Simulation summary

compound	space group	system	theory	remark	energy of substitution [eV]
orthorhombic Ca5Zn3	Fmmm	gallium atom occupying a zinc lattice site (Ga_{Zn}) (site 2 of 3), substitution level 1/12	HSE	-	-0.45
trigonal Hf5Si3	P-31m	lanthanum atom occupying a hafnium lattice site (La_{Hf}) (15-fold site), substitution level 1/30	DFT-LDA	doubtful: it includes the strain energy of another functional's geometry	1.50
monoclinic Na3InP2	P2_1/c	germanium atom occupying an indium lattice site (Ge_{In}) (site 1 of 2), substitution level 1/8	r²SCAN	doubtful	1.23
tetragonal PtAl5	I4/mcm	iridium atom occupying a platinum lattice site (Ir_{Pt}), substitution level 1/4	MS1	-	0.14
Co3Sn2Se2	R-3m	I substituting for Se, 1 in 8	r²SCAN	doubtful: it includes the strain energy of another functional's geometry	1.35
monoclinic Mg2SnSiN4	P2_1	carbon atom occupying a nitrogen lattice site (C_{N}) (site 4 of 4), substitution level 1/16	r²SCAN	-	3.59
Li2ZnSnSe4	Pc	Pb substituting for Li (site 1 of 2), 1 in 8	r2SCAN+rVV10	doubtful: it includes the strain energy of another functional's geometry	2.77
rhombohedral Mg4Zn3	R-3	lithium atom occupying a magnesium lattice site (Li_{Mg}) (next to 8 Mg and 6 Zn), substitution level 1/16	DFT-LDA	doubtful: it includes the strain energy of another functional's geometry	-0.49
TiSi2	P3212	As substituting for Ti, 1 in 9	r²SCAN	-	4.27
monoclinic YPd8Ga4	C2/m	indium atom occupying a gallium lattice site (In_{Ga}), substitution level 1/8	GGA-PBEsol	doubtful: it relaxed to a cell whose proportions differ from the given one's by over 8%	0.82
PdSnSe3	C2/m	Ga substituting for Pd, 1 in 6	r2SCAN+rVV10	-	0.22
hexagonal Hf5Ge3	P6_3/mcm	indium atom occupying a hafnium lattice site (In_{Hf}) (8-fold site), substitution level 1/20	r²SCAN	-	2.24
InAl3P2As2	P3m1	S substituting for P (next to 1 Al and 3 In), 1 in 18	r2SCAN+rVV10	-	0.19
Sn3Ge5Se2Te6	Cm	Sb substituting for Te (site 1 of 6), 1 in 18	PET-OMat-S (machine-learned potential)	-	0.66
TaIr2Cu	P4/mmm	Hf substituting for Ta, 1 in 8	DFT-LDA	doubtful: it includes the strain energy of another functional's geometry	-1.26
tetragonal CsCaHF2	P4/mmm	bismuth atom occupying a calcium lattice site (Bi_{Ca}), substitution level 1/6	SevenNet-l3i5 (machine-learned potential)	-	5.58
orthorhombic Sr5Pb3F	Fmmm	oxygen atom occupying a fluorine lattice site (O_{F}), substitution level 1/4	SevenNet-0 (machine-learned potential)	-	0.65
pyrite-type GeN2	Pa-3	O substituting for N, 1 in 16	mBEEF	doubtful: it includes the strain energy of another functional's geometry	-0.99
D019 Ni3In	-	aluminum atom occupying an indium lattice site (Al_{In}), substitution level 1/6	r²SCAN	-	-1.14
rhombohedral Rh3Ga2Al2	R-3m	zinc atom occupying an aluminum lattice site (Zn_{Al}), substitution level 1/8	HSE	-	1.28
InNbO4	P2/c	Re substituting for Nb, 1 in 4	BLYP	doubtful: it includes the strain energy of another functional's geometry	4.83
rhombohedral Hf2V3Rh	R-3m	scandium atom occupying a hafnium lattice site (Sc_{Hf}), substitution level 1/8	GGA-PBEsol	-	0.45
SrGa2Te4	Cccm	Ag substituting for Sr, 1 in 4	HSE	-	4.81
A15 Cr3Ge	-	cadmium atom occupying a germanium lattice site (Cd_{Ge}), substitution level 1/8	optB88-vdW	doubtful: it includes the strain energy of another functional's geometry	2.77